First-principles data

| Compound | Symmetry | System | Theory | Remark | Result |
|---|---|---|---|---|---|
| excess W atom in non-crystalline Zr2Al2O7 | - | charge +5, mean over cells | r2SCAN | a learned potential made the glass | Bader charge of W (at the start of migration) 2.83 e; net spin moment (at the start of migration) 1 μB; distance from W to its nearest atom (at the start of migration) 1.87 Å; strain energy of the glass (at the start of migration) 13.83 eV |
| interstitial W atom in normal-density a-SiO2 generated by bond switching | - | charge +2, mean over cells' lowest sites | r2SCAN | the glass is a bond-switching model | Bader charge of W 1.50 e; net spin moment 4 μB |
| bare W(110) | - | surface W atom (bonded to 10 W, and to C and Cu of the adsorbate; level with the adsorbate-free surface's top heavy atom) beside the adsorbed product of the step Cu(acac)2 → Cu(acac)* + acac*, coverage 0.88 per nm² | r2SCAN on r2SCAN+rVV10 geometries | the product may have lower forms | Bader charge of W (ground state) 0.25 e; Bader charge of W (with the core hole, counting its charge) -0.35 e |
| Al | Fm-3m | vacancy-mediated migration of tungsten, on Al's site, paired with a vacancy of Al | r2SCAN | - | Bader charge of W (at the transition state) -2.50 e; magnetic moment of W (at the transition state) 0 μB; relaxation volume (at the transition state) -6.1 Å³; shortest W-Al distance (at the transition state) 2.58 Å |
| Al2Pt | Fm-3m | W_Al defect | r2SCAN | - | Bader charge of W 0.91 e; magnetic moment of W 0 μB; relaxation volume 2.5 Å³; shortest W-Pt distance 2.54 Å; shortest W-Al distance 2.97 Å |
| TiN | Fm-3m | decohesion at a (100) layer of tungsten atoms substituting for titanium, 2.79 W per nm² or 1 per 4 primitive cells of the plane, neutral cell, cut between atomic planes 2.12 Å apart, with Ti and N outermost on both sides, with W on the relaxed surface after cleaving | r2SCAN | - | Bader charge of W 1.71 e; shortest W-N distance 1.985 Å; height of W above the outermost host atom -0.29 Å |
| Ta4N5 | I4/m | W_i defect | r2SCAN | - | Bader charge of W 1.44 e; magnetic moment of W 0.26 μB; relaxation volume 6.3 Å³; shortest W-N distance 2.17 Å |
| α-cristobalite SiO2(101) with 4.9 single silanols per nm² | - | W atom (in F4W; bonded to 4 F, and to 2 O of the surface) of the adsorbed product of the step O-H* + O-WF5* → (O)2WF4* + HF (earlier: WF6 binds at O-H and loses F as HF), coverage 0.61 per nm² | r2SCAN on r2SCAN+rVV10 geometries | the product may have lower forms | Bader charge of W (ground state) 3.34 e |
| Nb2N | P-31m | W_i diffusion | r2SCAN | - | Bader charge of W (in the lowest state) -1.07 e |
| an extra W atom in hydrogenated amorphous silicon nitride (SiN:H) with 20% H | - | charge +4, mean over cells' lowest sites | r2SCAN | the glass is a bond-switching model; the guest binds to a flaw of the glass in some cells | Bader charge of W 1.99 e; net spin moment 1.5 μB |
| clean (111) surface of rhodium | - | W atom (bonded to 6 Cl, and to Rh of the surface) of intact adsorbed WCl6, coverage 1.01 per nm² | r2SCAN on r2SCAN+rVV10 geometries | at best metastable, as a reacted form is lower | Bader charge of W (ground state) 1.93 e; Bader charge of W (with the core hole, counting its charge) 1.48 e; adsorbate's gain of Bader electrons with the core hole (which overstates the charge transfer) 1.18 |
| pristine wurtzite ZnO(10-10) | - | W atom (in F4W; bonded to 4 F, and to 2 O of the surface) of the adsorbed product of the step WF5* → WF4* + F* (earlier: WF6 dissociates at its bond to F), coverage 0.75 per nm² | r2SCAN on r2SCAN+rVV10 geometries | the product may have lower forms; less sure, as electrons probably drifted into a level that the hole pulls down | Bader charge of W (with the core hole, counting its charge) 3.01 e; adsorbate's gain of Bader electrons with the core hole (which overstates the charge transfer) 0.85 |
| TaB2 | P6/mmm | vacancy-mediated migration of tungsten, on Ta's site, paired with a vacancy of Ta | r2SCAN | - | Bader charge of W (in the lowest state) 1.05 e; magnetic moment of W (in the lowest state) 0 μB; relaxation volume (in the lowest state) -5.7 Å³; shortest W-B distance (in the lowest state) 2.40 Å; shortest W-Ta distance (in the lowest state) 3.08 Å |
| excess W atom in non-crystalline Si4O5N2 | - | charge 0, mean over cells' lowest sites | r2SCAN | a learned potential made the glass | Bader charge of W 1.04 e; net spin moment 3 μB |
| TaN | P-62m | W_i diffusion | r2SCAN | - | Bader charge of W (in the lowest state) -0.18 e; magnetic moment of W (in the lowest state) 0 μB; relaxation volume (in the lowest state) 22.4 Å³; shortest W-N distance (in the lowest state) 2.15 Å; shortest W-Ta distance (in the lowest state) 2.35 Å |